Calculated properties

Calculations on one impact of a neutral 25 eV F atom on fluorinated monoclinic HfO2(-111) at a coverage of 18.3 F nm⁻² (incident along the normal, aimed at a point 0.1 Å from the highest Hf atom, on a line that passes 0.54 Å from F 1.8 Å above the top and 0.10 Å from Hf at the top, slab at 0 K) with r2SCAN molecular dynamics (remark: one trajectory, not a mean) yield a max. F depth relative to the highest host atom (positive below, negative above) of -1.07 Å, a r_min(projectile–F) over the trajectory of 1.11 Å, a r_min(projectile–Hf) over the trajectory of 1.75 Å, a r_min(projectile–O) over the trajectory of 1.68 Å, a highest recoil energy among the slab's oxygen atoms of 4.45 eV and a highest recoil energy among the slab's hafnium atoms of 1.02 eV.